{"formula": "O adsorbed on monolayer Sc on Zr(0001)", "xc": "r2SCAN (VASP, free layers: 2, k points: 12, layers: 4)", "O adsorption energy at 1/4 ML [eV]": -6.40, "O adsorption energy from 1/4 to 1/2 ML [eV]": -6.41, "O adsorption energy from 1/2 to 1 ML [eV]": -6.59, "change in work function at 1/4 ML [eV]": -0.28, "upright O vibration at 1/4 ML [cm⁻¹]": 294}
{"formula": "atomic oxygen on a +2% strained W(110) surface", "xc": "PET-MAD (a learned potential)", "O adsorption energy at 1/4 ML [eV]": -4.88, "O adsorption energy from 1/4 to 1/2 ML [eV]": -5.02, "O adsorption energy from 1/2 to 1 ML [eV]": -4.42, "upright O vibration at 1/4 ML [cm⁻¹]": 486}
{"formula": "oxygen adsorbed on a single atomic layer of titanium on vanadium (110) subjected to +4% strain", "xc": "PET-MAD (a learned potential)", "O adsorption energy at 1/4 ML [eV]": -6.83, "O adsorption energy from 1/4 to 1/2 ML [eV]": -6.46, "O adsorption energy from 1/2 to 1 ML [eV]": -5.76, "upright O vibration at 1/4 ML [cm⁻¹]": 514}
{"formula": "oxygen adsorbed on a Pt bilayer on Pd(111) at a strain of +2.2%", "xc": "the mean of r2SCAN and BEEF-vdW", "O adsorption energy at 1/4 ML [eV]": -1.26, "O adsorption energy from 1/4 to 1/2 ML [eV]": -0.744, "change in work function at 1/4 ML [eV]": 0.18, "upright O vibration at 1/4 ML [cm⁻¹]": 433, "energy of swapping the top two layers under oxygen [eV/atom]": 0.00}
{"formula": "atomic oxygen on a +1.5% strained Re(0001) surface", "xc": "BEEF-vdW (Quantum ESPRESSO, free layers: 2, layers: 6)", "O adsorption energy at 1/4 ML [eV]": -3.75, "O adsorption energy from 1/4 to 1/2 ML [eV]": -3.62, "change in work function at 1/4 ML [eV]": 0.17, "upright O vibration at 1/4 ML [cm⁻¹]": 503}
{"formula": "O* on the Ir(111)-supported Ti monolayer with +4% applied strain", "xc": "PET-MAD (a learned potential)", "O adsorption energy at 1/4 ML [eV]": -6.96, "O adsorption energy from 1/4 to 1/2 ML [eV]": -6.84, "O adsorption energy from 1/2 to 1 ML [eV]": -6.17, "upright O vibration at 1/4 ML [cm⁻¹]": 503}
{"formula": "oxygen on Pt(111)", "xc": "RPA (GPAW)", "O adsorption energy at 1/4 ML [eV]": -1.16, "O adsorption energy from 1/4 to 1/2 ML [eV]": -0.562, "O adsorption energy from 1/2 to 1 ML [eV]": 0.476}
{"formula": "O/Ni/Co/Ni(111)", "xc": "PET-MAD (a learned potential)", "O adsorption energy at 1/4 ML [eV]": -3.46, "O adsorption energy from 1/4 to 1/2 ML [eV]": -2.55, "O adsorption energy from 1/2 to 1 ML [eV]": -0.811, "upright O vibration at 1/4 ML [cm⁻¹]": 537}
{"formula": "O* on the Au(111)-supported Mg monolayer with +6% applied strain", "xc": "PET-MAD (a learned potential)", "O adsorption energy at 1/4 ML [eV]": -5.29, "O adsorption energy from 1/4 to 1/2 ML [eV]": -5.37, "O adsorption energy from 1/2 to 1 ML [eV]": -4.80, "upright O vibration at 1/4 ML [cm⁻¹]": 324}
{"formula": "oxygen on Ag(111) at -4% strain", "xc": "PET-MAD (a learned potential)", "O adsorption energy at 1/4 ML [eV]": -1.19, "O adsorption energy from 1/4 to 1/2 ML [eV]": 0.123, "O adsorption energy from 1/2 to 1 ML [eV]": 1.36, "upright O vibration at 1/4 ML [cm⁻¹]": 413}
{"formula": "atomic oxygen on the Ir(111) surface", "xc": "r2SCAN (our DFT code)", "O adsorption energy at 1/4 ML [eV]": -1.65, "O adsorption energy from 1/4 to 1/2 ML [eV]": -1.45, "O adsorption energy from 1/2 to 1 ML [eV]": -0.532, "upright O vibration at 1/4 ML [cm⁻¹]": 473}
{"formula": "O* on the Os(0001)-supported Re monolayer with +2% applied strain", "xc": "r2SCAN (our DFT code)", "O adsorption energy at 1/4 ML [eV]": -3.91, "change in work function at 1/4 ML [eV]": 0.042}
{"formula": "O* on the Pt(111)-supported Mg monolayer with +8.3% applied strain", "xc": "PET-MAD (a learned potential)", "O adsorption energy at 1/4 ML [eV]": -5.31, "O adsorption energy from 1/4 to 1/2 ML [eV]": -4.96, "O adsorption energy from 1/2 to 1 ML [eV]": -3.75, "upright O vibration at 1/4 ML [cm⁻¹]": 399}
{"formula": "oxygen on a monolayer of Rh on Pt(111)", "xc": "BEEF-vdW (VASP)", "O adsorption energy at 1/4 ML [eV]": -2.11, "O adsorption energy from 1/4 to 1/2 ML [eV]": -1.81, "change in work function at 1/4 ML [eV]": 0.41, "upright O vibration at 1/4 ML [cm⁻¹]": 385}
{"formula": "O-covered Ni–Zn–Ni(111) surface under a strain of +4%", "xc": "BEEF-vdW (VASP, free layers: 2, k points: 12, layers: 4)", "O adsorption energy at 1/4 ML [eV]": -2.23, "O adsorption energy from 1/4 to 1/2 ML [eV]": -1.52, "O adsorption energy from 1/2 to 1 ML [eV]": 0.0285, "change in work function at 1/4 ML [eV]": 0.61, "upright O vibration at 1/4 ML [cm⁻¹]": 444}
{"formula": "oxygen adsorbed on a single atomic layer of zinc on vanadium (110) subjected to -4.5% strain", "xc": "PET-MAD (a learned potential)", "O adsorption energy at 1/4 ML [eV]": -2.50, "O adsorption energy from 1/4 to 1/2 ML [eV]": -1.87, "O adsorption energy from 1/2 to 1 ML [eV]": 0.0597, "upright O vibration at 1/4 ML [cm⁻¹]": 415}